ordered YHf0.5Ti0.5C4 (Pmmm, #47), periodic 2/2 multilayer; PBEsol; average distance from Ti to its 12 nearest neighbors 2.330 angstrom
TaTiRu2Rh2Co2 (Pmmm), 2 + 2 superlattice; PBEsol; average distance from Ti to its 12 nearest neighbors 2.637 angstrom